Relaxed structures from a DFT study of N on O's site near the interface of Al2SiO5 on GaN(0001)

They can include metastable forms and reference structures, such as a clean host or a free molecule. Learned potentials proposed many of the starting structures, and made any amorphous part.

A periodic cell (Al30Ga75H4N76O75Si15, charge -1), relaxed in r2SCAN:
275
Lattice="11.4785 0 0 -0.4415 11.47 0 0.5053 -0.5656 23.5528" pbc="T T T"
N 3.581 0.917 0.028
N 7.233 8.601 0.035
N 0.991 10.13 0.039
N 0.463 1.658 0.061
N 2.69 3.958 0.082
N 8.069 5.548 0.075
N 10.28 7.841 0.062
N 9.377 10.867 0.074
Ga 8.453 0.72 0.499
Ga 5.377 1.49 0.499
Ga 7.564 3.728 0.549
Ga 3.632 7.528 0.537
Ga 10.68 3.001 0.646
Ga 4.501 4.511 0.582
Ga 1.411 5.29 0.628
Ga 9.872 5.997 0.607
Ga 6.689 6.822 0.62
Ga 5.842 9.825 0.561
Ga 2.815 10.547 0.592
Ga 2.238 2.188 0.689
Ga 0.583 8.325 0.658
Ga 8.93 9.075 0.719
Ga -0.336 11.373 0.718
N 8.463 0.682 2.477
N 5.387 1.439 2.476
N 7.589 3.735 2.512
N 4.501 4.493 2.55
N 3.607 7.555 2.53
N 5.838 9.873 2.524
N 2.285 2.187 2.611
N 10.682 2.974 2.589
N 1.42 5.29 2.578
N 9.819 6.033 2.563
N 6.714 6.805 2.575
N 0.556 8.327 2.588
N 8.94 9.094 2.634
N 2.75 10.611 2.552
N -0.352 11.372 2.633
Ga 6.707 0.18 3.168
Ga 3.635 0.918 3.199
Ga 8.902 2.462 3.174
Ga 5.824 3.223 3.163
Ga 2.742 3.992 3.198
Ga 11.135 4.762 3.215
Ga 8.038 5.521 3.179
Ga 4.938 6.283 3.172
Ga 1.877 7.055 3.237
Ga 10.267 7.81 3.231
Ga 7.148 8.588 3.205
Ga 4.072 9.333 3.18
Ga 0.997 10.109 3.24
Ga 9.343 10.892 3.226
Ga 0.52 1.696 3.252
N 6.71 0.175 5.123
N 8.914 2.458 5.125
N 5.821 3.224 5.117
N 8.038 5.521 5.131
N 4.936 6.286 5.125
N 4.061 9.344 5.141
N 3.618 0.925 5.152
N 0.528 1.691 5.193
N 2.731 3.984 5.151
N 11.135 4.754 5.155
N 1.86 7.056 5.18
N 10.26 7.824 5.173
N 7.147 8.59 5.152
N 0.979 10.115 5.184
N 9.356 10.887 5.167
Ga 11.564 -0.093 5.835
Ga 8.47 0.685 5.795
Ga 5.382 1.446 5.778
Ga 2.301 2.205 5.819
Ga 10.676 2.973 5.792
Ga 7.587 3.732 5.765
Ga 4.499 4.506 5.773
Ga 1.42 5.265 5.805
Ga 9.808 6.031 5.778
Ga 6.698 6.795 5.768
Ga 3.634 7.561 5.805
Ga 0.546 8.336 5.834
Ga 8.916 9.095 5.796
Ga 5.819 9.862 5.793
Ga 2.746 10.613 5.826
N 8.477 0.681 7.736
N 5.367 1.447 7.715
N 10.682 2.975 7.734
N 7.585 3.729 7.704
N 4.486 4.51 7.716
N 1.421 5.269 7.748
N 9.82 6.034 7.711
N 6.688 6.795 7.708
N 3.632 7.556 7.748
N 8.921 9.091 7.742
N 5.811 9.863 7.741
N 11.555 -0.097 7.794
N 2.291 2.2 7.783
N 0.555 8.353 7.783
N 2.734 10.608 7.786
Ga 8.037 5.529 8.312
Ga 6.7 0.189 8.359
Ga 3.628 0.918 8.418
Ga 0.505 1.698 8.407
Ga 8.916 2.472 8.38
Ga 5.806 3.238 8.355
Ga 2.742 4.002 8.407
Ga 11.133 4.756 8.373
Ga 4.936 6.272 8.412
Ga 1.875 7.051 8.403
Ga 10.257 7.816 8.371
Ga 7.145 8.575 8.362
Ga 4.057 9.321 8.437
Ga 9.333 10.869 8.428
Ga 0.975 10.135 8.481
N 8.058 5.561 10.212
N 6.69 0.212 10.284
N 8.929 2.481 10.314
N 5.777 3.24 10.269
N 11.145 4.755 10.321
N 1.879 7.047 10.333
N 10.289 7.809 10.3
N 7.138 8.572 10.288
N 3.617 0.907 10.38
N 0.483 1.697 10.368
N 2.727 4.003 10.373
N 4.929 6.25 10.369
N 4.053 9.291 10.388
N 9.294 10.864 10.394
N 0.961 10.168 10.491
Ga 5.387 1.468 10.949
Ga 2.27 2.202 10.894
Ga 7.564 3.805 10.922
Ga 9.797 6.037 10.877
Ga 6.714 6.778 10.903
Ga 0.558 8.318 10.949
Ga 5.836 9.869 10.904
Ga 8.422 0.724 10.973
Ga 10.655 3.006 10.991
Ga 1.413 5.292 10.979
Ga 8.897 9.025 11.005
Ga 11.464 -0.062 11.055
Ga 4.513 4.484 11.055
Ga 3.628 7.51 11.122
Ga 2.8 10.59 11.12
H 9.069 8.75 12.493
O 5.992 10.217 12.637
N 7.47 3.891 12.716
O 9.801 5.749 12.732
O 6.887 6.595 12.694
O 8.309 1.027 12.841
O 5.41 1.757 12.812
O 2.215 2.066 12.758
O 0.932 8.197 12.755
O 11.067 0.368 12.915
O 11.087 3.167 12.894
O 4.117 4.152 12.918
O 1.168 5.448 12.882
O 3.547 7.082 12.902
O 3.285 10.483 12.894
Al 7.098 2.296 13.406
Al 0.589 1.781 13.522
Al 11.103 4.845 13.509
Al 8.163 5.398 13.497
Al 3.851 2.225 13.604
Al 2.156 6.627 13.812
Al 9.475 0.168 13.898
Si 6.442 10.044 14.134
O 8.129 10.065 14.066
Si 0.548 8.816 14.193
Al 6.371 7.065 14.321
Si 4.294 4.753 14.442
Si 2.854 10.811 14.395
O 10.498 8.854 14.53
O 1.322 10.206 14.46
O 3.427 0.91 14.697
O 8.127 7.018 14.706
O 5.555 5.616 14.838
O 5.937 8.648 14.755
O 8.805 4.482 14.896
Al 8.836 8.611 14.9
O 7.165 2.322 15.102
O 4.121 3.24 15.138
O 2.955 5.487 15.11
O 1.178 7.542 15.088
O 6.455 -0.281 15.157
O 0.773 1.737 15.199
O 11.219 5.256 15.298
O 9.742 0.728 15.483
O 3.542 10.281 15.853
Si 9.785 4.767 16.058
Al 0.112 6.763 16.437
O 8.665 9.226 16.475
Al 5.612 -0.39 16.65
Al 1.07 0.845 16.584
Si 6.694 2.422 16.575
Al 3.665 2.374 16.73
O 5.325 1.506 16.858
O 10.11 3.375 16.901
O 0.763 10.595 16.897
Al 9.501 1.391 17.004
O 1.749 3.52 16.991
Al 2.774 5.03 16.962
O 9.718 6.115 16.999
O 6.61 3.88 17.215
O 2.694 0.99 17.326
O 1.473 6.185 17.427
O 11.175 8.151 17.421
Al 2.655 10.647 17.402
O 7.793 1.609 17.551
Al 11.713 3.249 17.747
O 4.008 3.871 17.74
O 3.899 6.613 17.697
O 6.715 6.781 17.749
O 6.535 10.124 17.771
O 11.309 1.395 17.905
Si 8.151 9.702 17.869
Si 0.397 9.432 17.984
Al 8.437 6.741 18.238
O 2.032 9.064 18.205
O 4.212 10.801 18.222
O 9.358 -0.281 18.274
Al 2.418 7.329 18.447
Si 5.322 6.895 18.53
Al 5.56 4.072 18.584
O 8.428 8.442 18.87
O 11.319 4.1 19.22
Al 5.441 10.06 19.223
O 11.247 10.196 19.226
Al 10.752 0.151 19.262
O 8.815 5.311 19.293
O 4.963 8.298 19.293
Al 7.539 1.716 19.39
O 9.159 2.543 19.481
O 6.201 2.812 19.641
O 5.378 5.572 19.552
Si 9.746 4.092 19.689
O 7.078 0.073 19.97
O 2.065 6.96 20.051
O 10.68 0.897 20.916
O 5.347 10.015 21.089
O 1.747 -0.375 21.305
O 1.414 2.557 21.302
O 10.099 3.818 21.319
O 2.323 4.718 21.299
O 9.388 7.294 21.301
O 6.354 7.482 21.343
O 8.037 9.855 21.349
O 7.653 1.954 21.353
O 4.603 2.602 21.411
O 2.926 9.038 21.36
Al 9.426 2.137 21.541
Si 6.235 2.923 21.511
Al 0.453 4.225 21.549
O 6.697 4.465 21.503
Al 5.666 5.861 21.5
O 0.281 6.02 21.468
Si 2.415 6.346 21.491
O 4.049 6.668 21.5
Al 4.606 8.425 21.518
O 0.229 8.643 21.452
Si 6.749 10.8 21.484
Al 7.928 8.133 21.682
Al 0.828 0.984 21.762
Al 3.044 3.198 21.789
Si 1.518 9.586 21.816
Si 10.872 7.31 21.86
H 4.036 0.352 22.56
H 8.537 4.992 22.608
H 9.886 10.226 22.608
N 7.171 -0.347 23.257
N 9.459 1.927 23.434
N 6.306 2.685 23.419
N 2.31 6.516 23.366
N 11.69 4.163 23.504
N 5.469 5.709 23.525
N 4.625 8.729 23.489

A periodic cell (Al30Ga75H4N76O75Si15, net moment 1 μB), relaxed in r2SCAN:
275
Lattice="11.4785 0 0 -0.4415 11.47 0 0.5053 -0.5656 23.5528" pbc="T T T"
N 3.586 0.926 0.031
N 7.237 8.608 0.042
N 0.995 10.137 0.04
N 0.468 1.665 0.063
N 2.695 3.966 0.087
N 8.074 5.555 0.078
N 10.283 7.848 0.064
N 9.381 10.874 0.078
Ga 8.458 0.727 0.5
Ga 5.383 1.497 0.499
Ga 3.637 7.536 0.54
Ga 10.686 3.006 0.65
Ga 7.57 3.736 0.551
Ga 4.506 4.519 0.584
Ga 1.417 5.298 0.632
Ga 9.876 6.006 0.611
Ga 6.695 6.829 0.625
Ga 5.847 9.834 0.564
Ga 2.817 10.556 0.593
Ga 2.243 2.195 0.691
Ga 0.586 8.333 0.658
Ga 8.935 9.083 0.722
Ga -0.331 11.38 0.719
N 8.47 0.689 2.481
N 5.394 1.447 2.479
N 7.596 3.742 2.517
N 3.614 7.563 2.535
N 5.845 9.882 2.529
N 2.291 2.193 2.616
N 10.688 2.981 2.595
N 4.508 4.5 2.554
N 1.426 5.296 2.583
N 9.825 6.04 2.569
N 6.721 6.812 2.581
N 0.561 8.334 2.59
N 8.946 9.101 2.638
N 2.756 10.619 2.555
N -0.347 11.379 2.636
Ga 6.713 0.188 3.169
Ga 3.643 0.925 3.197
Ga 8.908 2.469 3.174
Ga 5.831 3.23 3.163
Ga 2.749 3.999 3.196
Ga 11.141 4.769 3.215
Ga 8.044 5.528 3.181
Ga 4.944 6.29 3.172
Ga 1.883 7.063 3.235
Ga 10.273 7.818 3.231
Ga 7.155 8.595 3.205
Ga 4.078 9.341 3.178
Ga 1.003 10.116 3.238
Ga 9.349 10.899 3.226
Ga 0.527 1.701 3.251
N 6.717 0.184 5.131
N 8.921 2.465 5.131
N 5.83 3.232 5.123
N 8.046 5.527 5.139
N 4.943 6.292 5.13
N 4.069 9.352 5.143
N 3.628 0.932 5.157
N 0.536 1.696 5.197
N 2.74 3.99 5.155
N 11.142 4.761 5.16
N 1.866 7.064 5.181
N 10.267 7.831 5.177
N 7.155 8.597 5.157
N 0.986 10.122 5.186
N 9.363 10.892 5.171
Ga 11.571 -0.089 5.832
Ga 8.479 0.691 5.793
Ga 5.389 1.456 5.778
Ga 2.309 2.21 5.812
Ga 10.685 2.979 5.787
Ga 7.595 3.739 5.764
Ga 4.507 4.512 5.77
Ga 1.429 5.273 5.797
Ga 9.816 6.039 5.775
Ga 6.705 6.802 5.764
Ga 3.641 7.569 5.797
Ga 0.554 8.343 5.83
Ga 8.923 9.101 5.795
Ga 5.827 9.869 5.789
Ga 2.753 10.62 5.821
N 8.491 0.687 7.743
N 5.376 1.462 7.726
N 10.693 2.979 7.737
N 7.596 3.735 7.717
N 4.496 4.514 7.723
N 1.431 5.276 7.745
N 9.829 6.041 7.716
N 6.697 6.8 7.713
N 3.64 7.565 7.744
N 8.926 9.095 7.748
N 5.82 9.871 7.744
N 11.562 -0.096 7.797
N 2.3 2.205 7.782
N 0.564 8.359 7.784
N 2.742 10.615 7.787
Ga 6.71 0.198 8.347
Ga 8.048 5.539 8.3
Ga 3.634 0.922 8.411
Ga 0.517 1.698 8.395
Ga 8.932 2.474 8.368
Ga 5.815 3.25 8.357
Ga 2.747 4.006 8.393
Ga 11.146 4.762 8.359
Ga 4.94 6.282 8.399
Ga 1.885 7.059 8.394
Ga 10.269 7.825 8.366
Ga 7.15 8.581 8.359
Ga 4.064 9.328 8.428
Ga 9.343 10.868 8.427
Ga 0.985 10.138 8.476
N 8.069 5.556 10.218
N 6.702 0.229 10.274
N 8.949 2.484 10.326
N 5.8 3.264 10.302
N 11.159 4.758 10.313
N 1.891 7.054 10.329
N 10.3 7.816 10.304
N 7.137 8.57 10.298
N 3.627 0.913 10.383
N 0.495 1.691 10.361
N 2.731 4.005 10.364
N 4.932 6.259 10.36
N 4.063 9.299 10.383
N 9.301 10.858 10.407
N 0.972 10.17 10.495
Ga 7.598 3.792 10.847
Ga 5.39 1.47 10.934
Ga 2.278 2.204 10.887
Ga 9.819 6.042 10.857
Ga 6.714 6.777 10.886
Ga 0.574 8.321 10.95
Ga 5.838 9.882 10.894
Ga 8.432 0.716 10.965
Ga 10.694 3.008 10.975
Ga 4.491 4.507 11.041
Ga 1.424 5.301 10.967
Ga 8.901 9.019 11.007
Ga 11.477 -0.065 11.053
Ga 3.635 7.523 11.118
Ga 2.809 10.59 11.122
H 9.008 8.671 12.49
O 6.011 10.32 12.61
N 7.54 3.841 12.721
O 9.801 5.712 12.714
O 6.826 6.434 12.682
O 8.332 1.067 12.843
O 5.405 1.777 12.807
O 2.209 2.096 12.751
O 0.954 8.175 12.761
O 11.073 0.374 12.911
O 11.079 3.164 12.889
O 4.161 4.157 12.918
O 1.184 5.448 12.871
O 3.569 7.077 12.9
O 3.299 10.435 12.891
Al 7.05 2.184 13.445
Al 0.593 1.784 13.522
Al 11.13 4.84 13.502
Al 8.201 5.483 13.536
Al 3.831 2.233 13.611
Al 2.151 6.654 13.797
Al 9.497 0.176 13.898
O 8.126 10.087 14.036
Si 6.438 10.072 14.104
Si 0.545 8.816 14.189
Al 6.321 7.051 14.289
O 1.317 10.207 14.443
Si 2.858 10.793 14.384
Si 4.273 4.758 14.453
O 10.485 8.871 14.483
O 8.103 7.045 14.636
O 3.426 0.892 14.657
O 5.918 8.655 14.657
O 8.795 4.489 14.876
O 5.553 5.596 14.854
Al 8.828 8.635 14.87
O 6.453 -0.269 15.148
O 7.129 2.373 15.111
O 4.081 3.244 15.14
O 2.947 5.509 15.106
O 1.161 7.545 15.09
O 0.77 1.739 15.197
O 11.216 5.249 15.284
O 9.725 0.743 15.48
O 3.544 10.278 15.847
Si 9.784 4.758 16.047
Al 0.107 6.761 16.444
O 8.635 9.231 16.444
Al 1.06 0.83 16.575
Si 6.674 2.438 16.597
Al 5.607 -0.369 16.65
Al 3.623 2.409 16.763
O 5.301 1.526 16.852
O 10.113 3.369 16.874
O 0.757 10.584 16.881
Al 9.491 1.37 17.022
O 1.777 3.516 16.983
Al 2.783 5.054 16.975
O 9.703 6.118 16.968
O 6.613 3.897 17.228
O 2.684 0.985 17.311
O 1.468 6.19 17.431
O 11.158 8.154 17.41
Al 2.652 10.645 17.398
O 7.775 1.606 17.546
Al 0.243 3.243 17.722
O 3.895 6.62 17.693
O 6.714 6.79 17.733
O 4.013 3.897 17.754
Si 8.144 9.708 17.849
O 6.531 10.14 17.759
O 11.311 1.393 17.893
Si 0.389 9.43 17.979
O 9.365 -0.275 18.248
Al 8.433 6.742 18.235
O 2.025 9.065 18.2
O 4.209 10.812 18.217
Si 5.324 6.908 18.524
Al 2.418 7.336 18.455
Al 5.566 4.09 18.601
O 8.433 8.45 18.845
O 11.32 4.107 19.179
Al 5.441 10.072 19.22
O 11.242 10.198 19.219
Al 10.751 0.154 19.263
O 8.824 5.313 19.278
O 4.966 8.313 19.277
Al 7.54 1.728 19.397
O 9.165 2.544 19.454
O 6.199 2.82 19.643
O 5.385 5.594 19.553
Si 9.758 4.091 19.67
O 7.089 0.079 19.968
O 2.067 6.964 20.056
O 10.681 0.902 20.914
O 5.349 10.025 21.086
O 1.745 -0.37 21.302
O 7.663 1.972 21.348
O 1.416 2.566 21.307
O 10.115 3.816 21.3
O 2.329 4.726 21.307
O 9.389 7.301 21.299
O 6.355 7.497 21.346
O 8.042 9.859 21.347
O 4.608 2.609 21.417
O 2.929 9.046 21.361
Al 9.435 2.142 21.546
Si 6.239 2.934 21.518
O 6.698 4.477 21.502
Al 5.671 5.875 21.507
O 0.28 6.023 21.47
Si 2.421 6.354 21.498
O 4.053 6.68 21.504
Al 4.608 8.438 21.53
O 0.233 8.648 21.453
Si 6.754 10.803 21.483
Al 0.46 4.232 21.567
Al 7.931 8.14 21.692
Al 0.832 0.991 21.763
Al 3.049 3.204 21.794
Si 1.52 9.593 21.817
Si 10.873 7.316 21.859
H 4.041 0.361 22.563
H 8.542 5.002 22.61
H 9.891 10.231 22.611
N 7.177 -0.34 23.257
N 9.466 1.934 23.437
N 6.313 2.693 23.421
N 2.314 6.523 23.371
N 11.693 4.17 23.513
N 5.474 5.718 23.531
N 4.629 8.739 23.496

A periodic cell (Al30Ga75H4N76O75Si15, charge +2, net moment 1 μB), relaxed in r2SCAN:
275
Lattice="11.4785 0 0 -0.4415 11.47 0 0.5053 -0.5656 23.5528" pbc="T T T"
N 7.256 8.617 0.007
N 1.006 10.145 0.048
N 3.593 0.93 0.05
N 0.476 1.674 0.067
N 2.705 3.963 0.103
N 8.084 5.557 0.06
N 10.301 7.85 0.055
N 9.393 10.885 0.067
N 4.964 6.284 0.344
Ga 8.474 0.745 0.484
Ga 5.392 1.487 0.513
Ga 7.576 3.737 0.559
Ga 9.889 6.014 0.628
Ga 6.775 6.861 0.649
Ga 3.589 7.59 0.602
Ga 5.883 9.848 0.581
Ga 2.816 10.581 0.628
Ga 2.244 2.191 0.714
Ga 10.694 3.012 0.658
Ga 4.488 4.446 0.669
Ga 1.437 5.303 0.659
Ga 0.592 8.342 0.673
Ga 8.954 9.096 0.715
Ga -0.324 11.39 0.726
N 8.479 0.694 2.471
N 5.406 1.443 2.491
N 7.604 3.744 2.522
N 5.863 9.88 2.537
N 2.297 2.193 2.634
N 10.696 2.984 2.6
N 4.512 4.484 2.614
N 1.437 5.296 2.602
N 9.832 6.041 2.576
N 6.745 6.816 2.6
N 3.62 7.572 2.575
N 0.569 8.333 2.6
N 8.956 9.102 2.631
N 2.766 10.62 2.576
N -0.338 11.379 2.64
Ga 6.73 0.189 3.179
Ga 3.653 0.928 3.216
Ga 8.917 2.468 3.182
Ga 5.851 3.217 3.195
Ga 2.745 3.991 3.236
Ga 11.148 4.768 3.23
Ga 8.06 5.52 3.204
Ga 4.96 6.289 3.197
Ga 10.279 7.819 3.242
Ga 7.173 8.601 3.228
Ga 4.095 9.353 3.206
Ga 9.356 10.901 3.226
Ga 0.53 1.699 3.263
Ga 1.882 7.063 3.263
Ga 1.008 10.116 3.252
N 6.727 0.175 5.141
N 8.927 2.458 5.14
N 5.844 3.222 5.149
N 4.957 6.285 5.149
N 3.638 0.927 5.17
N 0.54 1.69 5.206
N 2.747 3.984 5.184
N 11.147 4.756 5.175
N 8.055 5.516 5.157
N 1.875 7.058 5.2
N 10.274 7.823 5.187
N 7.164 8.588 5.173
N 4.081 9.347 5.162
N 0.993 10.116 5.194
N 9.368 10.886 5.172
Ga 11.576 -0.097 5.835
Ga 8.487 0.683 5.802
Ga 5.399 1.444 5.793
Ga 2.313 2.2 5.822
Ga 10.69 2.971 5.795
Ga 7.607 3.729 5.786
Ga 4.519 4.504 5.789
Ga 1.434 5.268 5.812
Ga 9.823 6.034 5.793
Ga 6.717 6.792 5.783
Ga 3.653 7.561 5.811
Ga 0.561 8.339 5.84
Ga 8.933 9.096 5.802
Ga 5.838 9.862 5.806
Ga 2.759 10.613 5.829
N 5.383 1.446 7.743
N 10.694 2.965 7.749
N 7.605 3.721 7.747
N 4.51 4.502 7.746
N 9.831 6.031 7.743
N 6.711 6.779 7.735
N 11.567 -0.11 7.801
N 8.494 0.673 7.756
N 2.303 2.192 7.788
N 1.437 5.266 7.758
N 3.653 7.547 7.758
N 0.574 8.347 7.793
N 8.934 9.083 7.754
N 5.83 9.854 7.762
N 2.746 10.602 7.791
Ga 8.053 5.522 8.328
Ga 6.715 0.181 8.36
Ga 3.635 0.909 8.409
Ga 0.521 1.681 8.392
Ga 8.937 2.453 8.379
Ga 5.822 3.229 8.367
Ga 2.753 3.991 8.389
Ga 11.155 4.746 8.357
Ga 4.954 6.272 8.42
Ga 1.895 7.049 8.398
Ga 10.28 7.823 8.368
Ga 7.163 8.56 8.363
Ga 4.065 9.315 8.428
Ga 9.35 10.854 8.427
Ga 0.992 10.127 8.48
N 6.698 0.203 10.297
N 5.805 3.238 10.331
N 11.168 4.737 10.315
N 8.078 5.526 10.278
N 1.905 7.041 10.335
N 10.312 7.814 10.311
N 7.152 8.533 10.302
N 3.619 0.902 10.375
N 0.493 1.671 10.36
N 8.948 2.457 10.356
N 2.738 3.985 10.358
N 4.956 6.245 10.396
N 4.057 9.285 10.382
N 9.307 10.839 10.405
N 0.979 10.155 10.505
Ga 7.604 3.766 10.841
Ga 9.853 6.038 10.821
Ga 5.374 1.441 10.941
Ga 2.272 2.188 10.877
Ga 1.442 5.285 10.944
Ga 6.727 6.762 10.932
Ga 5.839 9.845 10.858
Ga 11.481 -0.085 11.047
Ga 8.434 0.678 10.972
Ga 10.701 2.986 10.965
Ga 4.487 4.488 11.034
Ga 0.592 8.308 10.954
Ga 8.907 9.009 11.012
Ga 3.646 7.515 11.125
Ga 2.814 10.586 11.119
H 8.981 8.683 12.505
O 6.013 10.116 12.603
O 2.173 2.101 12.746
N 7.381 3.343 12.693
O 9.883 5.783 12.706
O 5.296 1.622 12.836
O 1.221 5.431 12.846
O 6.915 6.412 12.767
O 0.982 8.149 12.778
O 11.066 0.356 12.909
O 8.292 0.885 12.865
O 11.053 3.154 12.884
O 4.182 4.13 12.901
O 3.592 7.088 12.915
O 3.316 10.507 12.892
Al 0.568 1.772 13.516
Al 11.185 4.821 13.467
Al 6.89 1.686 13.644
Al 3.772 2.239 13.607
Al 8.398 5.882 13.622
Al 2.136 6.68 13.768
Al 9.532 0.117 13.915
Si 6.416 10.027 14.107
O 8.09 10.071 14.114
Si 0.552 8.819 14.192
Si 4.252 4.764 14.424
Al 6.289 7.077 14.38
O 10.488 8.962 14.438
O 1.338 10.198 14.436
Si 2.852 10.828 14.381
O 3.35 0.93 14.703
O 8.106 7.214 14.739
O 8.682 4.596 14.762
O 5.88 8.683 14.805
O 5.501 5.624 14.874
O 6.39 -0.151 14.982
Al 8.884 8.755 14.987
O 7.197 2.394 15.145
O 4.064 3.256 15.12
O 2.902 5.497 15.05
O 1.102 7.525 15.098
O 0.687 1.702 15.195
O 11.165 5.202 15.245
O 9.664 0.68 15.51
O 3.564 10.31 15.829
Si 9.701 4.735 15.959
Al 11.554 6.72 16.461
Al 5.588 -0.317 16.593
Al 1.007 0.779 16.561
Si 6.656 2.457 16.606
O 8.788 9.32 16.56
Al 3.535 2.39 16.703
O 10.01 3.326 16.745
O 5.274 1.547 16.805
O 1.743 3.489 16.864
Al 2.736 5.029 16.889
O 9.666 6.092 16.904
O 0.725 10.534 16.852
Al 9.435 1.368 17.03
O 6.572 3.931 17.186
O 2.628 0.963 17.307
O 1.459 6.159 17.416
Al 2.639 10.639 17.388
O 3.886 6.644 17.501
O 6.752 6.845 17.486
O 11.146 8.097 17.468
O 7.726 1.641 17.593
Al 11.662 3.233 17.571
O 3.938 3.881 17.72
O 6.542 10.222 17.716
O 11.268 1.4 17.858
Si 8.144 9.764 17.915
Si 0.37 9.407 17.983
Al 8.421 6.77 18.167
Si 5.34 6.981 18.225
O 2.017 9.054 18.188
O 4.204 10.846 18.182
O 9.323 -0.225 18.332
Al 2.443 7.321 18.393
Al 5.49 4.078 18.517
O 8.336 8.453 18.874
O 11.261 4.18 18.968
O 5.006 8.319 19.061
Al 5.417 10.062 19.161
O 11.226 10.214 19.201
Al 10.755 0.188 19.272
O 8.774 5.356 19.258
O 5.419 5.676 19.304
Al 7.514 1.834 19.445
O 9.164 2.601 19.447
Si 9.771 4.151 19.602
O 6.165 2.948 19.67
O 7.093 0.19 20.046
O 2.236 6.922 20.013
O 10.693 0.95 20.909
Al 5.652 6.004 21.024
O 5.377 9.983 21.019
O 10.199 3.887 21.227
O 1.762 -0.359 21.304
O 1.421 2.588 21.323
O 2.393 4.719 21.332
O 9.439 7.283 21.283
O 6.385 7.54 21.287
O 8.063 9.874 21.324
O 7.666 2.199 21.355
O 4.587 2.454 21.441
O 0.263 8.66 21.435
O 2.942 9.025 21.382
Al 9.457 2.224 21.518
O 0.408 6.067 21.468
Si 2.441 6.35 21.501
Si 6.761 10.797 21.467
Si 6.157 2.969 21.573
Al 0.512 4.25 21.621
O 4.121 6.669 21.588
Al 7.982 8.152 21.645
Al 4.611 8.474 21.644
O 6.314 4.587 21.665
Al 0.84 1.004 21.765
Al 3.072 3.175 21.809
Si 1.538 9.608 21.827
Si 10.921 7.326 21.855
H 4.049 0.383 22.582
H 8.584 5.032 22.593
H 9.908 10.246 22.601
N 7.183 -0.335 23.237
N 9.476 1.962 23.416
N 2.336 6.535 23.388
N 6.304 2.698 23.451
N 11.709 4.187 23.53
N 4.648 8.761 23.538
